Computed values

r2SCAN meta-GGA run on Si2Ge3C (Imm2), at p = 20 GPa finished: density of electronic states g(E) within roughly 0.2 eV on either side of the Fermi level = 0.037 states/eV per atom
r2SCAN meta-GGA run on trichromium silicide (Cr3Si) (Fm-3m), cell parameters taken from Co3Si (remark: doubtful) finished: density of electronic states g(E) within roughly 0.2 eV on either side of the Fermi level = 0.381 states/eV per atom, average electron speed at the Fermi level = 3.513 10⁵ m/s, spin polarisation of the electronic states near the Fermi level = -85.24 %, largest atomic spin magnetic moment = 1.582 Bohr magnetons
HSE06 hybrid DFT run on Lu2GaTe (R-3m) finished: density of electronic states g(E) within roughly 0.2 eV on either side of the Fermi level = 0.291 states/eV per atom, average electron speed at the Fermi level = 7.190 10⁵ m/s
optPBE-vdW run on CdMoN2 (P6_3/mmc) finished: density of electronic states g(E) within roughly 0.2 eV on either side of the Fermi level = 0.152 states/eV per atom
r2SCAN meta-GGA run on Pd2AgSn (P4/mmm) finished: density of electronic states g(E) within roughly 0.2 eV on either side of the Fermi level = 0.426 states/eV per atom, polarization-averaged intraband plasma energy = 6.676 eV, unscreened plasma energy in the basal plane = 7.064 eV, ħω_p,c = 5.822 eV, directionally averaged resistivity–mean free path product = 9.448 10⁻¹⁶ Ω m², (ρλ)_ab = 8.845 10⁻¹⁶ Ω m²
DFT-LDA run on Sc2RhPt (P4/mmm) finished: density of electronic states g(E) within roughly 0.2 eV on either side of the Fermi level = 0.566 states/eV per atom, average electron speed at the Fermi level = 5.228 10⁵ m/s
HSEsol run on SrMgZn2 (R3m) finished: density of electronic states g(E) within roughly 0.2 eV on either side of the Fermi level = 0.463 states/eV per atom, average electron speed at the Fermi level = 6.715 10⁵ m/s
r2SCAN meta-GGA run on VNb2Rh3 (P4/mmm), on the lattice of TaNb2Rh3 finished: density of electronic states g(E) within roughly 0.2 eV on either side of the Fermi level = 0.964 states/eV per atom
LDA+SOC run on Ni2CuSn (I4/mmm), biaxially strained by +2% in the (001) plane finished: density of electronic states g(E) within roughly 0.2 eV on either side of the Fermi level = 0.605 states/eV per atom, average electron speed at the Fermi level = 5.158 10⁵ m/s
r2SCAN meta-GGA run on Y3AuZn2 (P4/mmm) finished: density of electronic states g(E) within roughly 0.2 eV on either side of the Fermi level = 0.686 states/eV per atom, polarization-averaged intraband plasma energy = 3.798 eV, unscreened plasma energy in the basal plane = 4.014 eV, ħω_p,c = 3.325 eV, directionally averaged resistivity–mean free path product = 15.44 10⁻¹⁶ Ω m², (ρλ)_ab = 14.12 10⁻¹⁶ Ω m²
r2SCAN meta-GGA run on Zr2NbTaN4 (Pmm2) finished: density of electronic states g(E) within roughly 0.2 eV on either side of the Fermi level = 0.406 states/eV per atom
HSE06 hybrid DFT run on WAlS4 (Cmmm), strained +5.4% in shear between [100] and [001] finished: density of electronic states g(E) within roughly 0.2 eV on either side of the Fermi level = 0.442 states/eV per atom, strain energy = 12.06 meV/atom, shear stress τ = 3.760 GPa
DFT-LDA run on MnGaAl2 (I4/mmm) finished: density of electronic states g(E) within roughly 0.2 eV on either side of the Fermi level = 0.421 states/eV per atom, average electron speed at the Fermi level = 3.644 10⁵ m/s, spin polarisation of the electronic states near the Fermi level = 37.69 %, largest atomic spin magnetic moment = 1.947 Bohr magnetons
PBEsol+SOC run on EuCa2Zn2 (Cmmm) finished: density of electronic states g(E) within roughly 0.2 eV on either side of the Fermi level = 1.275 states/eV per atom, largest atomic spin magnetic moment = 6.650 Bohr magnetons, maximum absolute m_orb over all atomic sites = 0.240 Bohr magnetons
DFT-LDA run on LaNiZn (P4/nmm) finished: density of electronic states g(E) within roughly 0.2 eV on either side of the Fermi level = 0.693 states/eV per atom
r2SCAN meta-GGA run on Au2Al (C2/m) finished: density of electronic states g(E) within roughly 0.2 eV on either side of the Fermi level = 0.235 states/eV per atom
SG4 run on niobium disilicide (NbSi2) (Cmcm) finished: density of electronic states g(E) within roughly 0.2 eV on either side of the Fermi level = 0.428 states/eV per atom
N12 run on HfRuRhGa (F-43m) finished: density of electronic states g(E) within roughly 0.2 eV on either side of the Fermi level = 0.095 states/eV per atom
HSE06 hybrid DFT run on Ta4Nb3Ti (P4/mmm) finished: density of electronic states g(E) within roughly 0.2 eV on either side of the Fermi level = 1.310 states/eV per atom
WC run on TaWMo2As4 (Amm2), cell parameters taken from TaWMo2P4 finished: density of electronic states g(E) within roughly 0.2 eV on either side of the Fermi level = 0.377 states/eV per atom
HSE06 hybrid DFT run on TaIrNi (Imm2) finished: density of electronic states g(E) within roughly 0.2 eV on either side of the Fermi level = 0.240 states/eV per atom, average electron speed at the Fermi level = 5.335 10⁵ m/s
r2SCAN meta-GGA run on PtNi5 (P-6m2), biaxially strained by +0.75% in the (0001) plane finished: density of electronic states g(E) within roughly 0.2 eV on either side of the Fermi level = 1.388 states/eV per atom, spin polarisation of the electronic states near the Fermi level = -77.61 %, largest atomic spin magnetic moment = 0.859 Bohr magnetons, strain energy = 1.825 meV/atom, average of the two in-plane principal stresses (tension taken as positive) = 2.980 GPa
v2-sregTM run on A15 Cr3Ge, biaxially strained by -1.5% in the (111) plane finished: density of electronic states g(E) within roughly 0.2 eV on either side of the Fermi level = 0.754 states/eV per atom
DFT (PBEsol) run on GaTiO (P4/nmm) finished: density of electronic states g(E) within roughly 0.2 eV on either side of the Fermi level = 0.488 states/eV per atom